* hexagonal close-packed Rb: HSE06 hybrid DFT (remark: doubtful: it includes the strain energy of another functional's geometry) total energy with respect to the body-centered cubic phase -7.44 meV atom⁻¹
* V in Pm-3n, No. 223: PET-OMAD-S (machine-learned potential) total energy with respect to the body-centered cubic phase 27.97 meV atom⁻¹